Task: estimate the optB88-vdW result for neutral Vac$_{\mathrm{Na}}$ (site 1 of 4) in Na$_{4}$FeO$_{3}$ (space group Cc, #9) (32-atom supercell, elemental reference states) (remark: doubtful: it includes the strain energy of another functional's geometry).
Answer: formation energy 1.63 eV

Task: estimate the r²SCAN result for a neutral As vacancy (site 3 of 3) in Ga4Al2As3Sb3 (space group P3m1) (36-atom cell, from the pure elements).
Answer: formation energy 4.31 eV

Q: What does r²SCAN give for neutral Vac$_{\mathrm{Cd}}$ (site 5 of 7) in Cd$_{7}$Se$_{6}$Te (space group R3m, #160) (42-atom supercell, elemental reference states)?
A: The formation energy is 3.83 eV.

Task: estimate the N12 result for a neutral F vacancy (site 2 of 3) in Li2MoOF5 (space group Cm) (27-atom cell, from the pure elements) (remark: doubtful: it includes the strain energy of another functional's geometry).
Answer: formation energy 5.42 eV

Task: estimate the AM05 result for a neutral Bi interstitial in Sr2AuBiO6 (space group C2/m) (50-atom cell, from the pure elements) (remark: doubtful: it includes the strain energy of another functional's geometry).
Answer: formation energy 1.67 eV

Q: What does r²SCAN give for neutral Ti$_{\mathrm{Co}}$ (next to 5 Co, 1 Ni and 7 Ti) in Ti$_{5}$Co$_{6}$Ni (space group C2/m, #12) (24-atom supercell, elemental reference states) (remark: doubtful)?
A: The formation energy is 0.47 eV.

Q: What does PBEsol give for neutral Vac$_{\mathrm{B}}$ (site 4 of 4) in B$_{2}$NP (space group R3m, #160) (32-atom supercell, elemental reference states)?
A: The formation energy is 2.66 eV.

Q: What does PBEsol give for neutral W$_{\mathrm{Rh}}$ (next to 4 Co, 4 Rh and 4 Ti) in TiWRh$_{3}$Co$_{3}$ (space group P$\bar{4}$m2, #115) (32-atom supercell, elemental reference states)?
A: The formation energy is 1.63 eV.

Task: estimate the HSE06 result for neutral O$_{\mathrm{i}}$ in Lu$_{2}$ScAlO$_{6}$ (space group R3, #146) (40-atom supercell, elemental reference states) (remark: doubtful: it includes the strain energy of another functional's geometry).
Answer: formation energy 0.78 eV

Q: What does LDA give for neutral Vac$_{\mathrm{C}}$ in Sc$_{4}$CNO$_{2}$ (space group I4/mmm, #139) (40-atom supercell, elemental reference states) (remark: doubtful: it includes the strain energy of another functional's geometry)?
A: The formation energy is 1.33 eV.

Task: estimate the BEEF-vdW result for a neutral Ag vacancy in AgCu7 (space group Cmmm) (32-atom cell, Cu-rich) (remark: doubtful: it includes the strain energy of another functional's geometry).
Answer: formation energy 0.93 eV

Task: estimate the HSE06 result for neutral Pd$_{\mathrm{i}}$ in Sr$_{3}$Pd$_{4}$Sb$_{4}$ (space group Immm, #71) (33-atom supercell, elemental reference states) (remark: doubtful: it includes the strain energy of another functional's geometry).
Answer: formation energy -0.41 eV

Q: What does HSE06 give for a neutral Pd vacancy in PdRh2Se4 (space group I41/amd) (28-atom cell, from the pure elements) (remark: doubtful: it includes the strain energy of another functional's geometry)?
A: The formation energy is 1.19 eV.

Q: What does HSE06 give for neutral La$_{\mathrm{i}}$ in ordered La$_{4}$Si$_{0.5}$Ge$_{2.5}$ (space group I$\bar{4}$, #82) (28-atom supercell, elemental reference states) (remark: doubtful: it includes the strain energy of another functional's geometry)?
A: The formation energy is 2.29 eV.

Task: estimate the PBEsol result for neutral Li$_{\mathrm{i}}$ in RbGeSbBr$_{6}$ (space group P312, #149) (27-atom supercell, elemental reference states) (remark: doubtful: the cell's symmetry or starting geometry may have kept it from a lower structure).
Answer: formation energy -0.57 eV

Task: estimate the r²SCAN result for a neutral F vacancy (4-fold site) in KLi2F3 (space group I4/mmm) (54-atom cell, from the pure elements).
Answer: formation energy 7.11 eV

Task: estimate the HSE06 result for neutral P$_{\mathrm{Rh}}$ (14-fold site) in Sc$_{2}$Rh$_{5}$P$_{2}$ (space group P4/mmm, #123) (36-atom supercell, elemental reference states) (remark: doubtful: it includes the strain energy of another functional's geometry).
Answer: formation energy 0.00 eV

Q: What does BLYP give for neutral Vac$_{\mathrm{O}}$ (site 1 of 3) in a sheet of As$_{2}$O$_{3}$ (20-site supercell, μ_O at the O-rich limit) (remark: doubtful: it includes the strain energy of another functional's geometry)?
A: The formation energy is 2.64 eV.

Task: estimate the PBEsol result for a neutral Mo-on-Al antisite in MoNi6Al (space group P4/mmm) (32-atom cell, from the pure elements).
Answer: formation energy 2.74 eV

Q: What does r²SCAN+SOC give for a neutral Sr vacancy in SrPd2ZnGa (space group I-4m2) (25-atom cell, from the pure elements) (remark: doubtful: it includes the strain energy of another functional's geometry)?
A: The formation energy is 3.55 eV.

Q: What does r²SCAN give for neutral Pd$_{\mathrm{Te}}$ (site 3 of 3) in Pt$_{3}$PdTe$_{8}$ (space group C2/m, #12) (36-atom supercell, elemental reference states) (remark: doubtful: the cell, or its vacuum, may be too small for this result)?
A: The formation energy is 0.80 eV.

Task: estimate the PBEsol result for neutral Vac$_{\mathrm{C}}$ (next to 4 Si) in SnSi$_{4}$C (space group Cm, #8) (36-atom supercell, elemental reference states).
Answer: formation energy 0.09 eV

Q: What does HSE06 give for neutral He$_{\mathrm{i}}$ in LiBa$_{3}$Nb$_{2}$O$_{9}$ (space group P$\bar{3}$m1, #164) (30-atom supercell, elemental reference states) (remark: doubtful: it includes the strain energy of another functional's geometry)?
A: The formation energy is -1.65 eV.

Q: What does PBEsol give for neutral Ga$_{\mathrm{In}}$ in In$_{2}$GaBSb$_{4}$ (space group Pmm2, #25) (32-atom supercell, elemental reference states)?
A: The formation energy is -0.23 eV.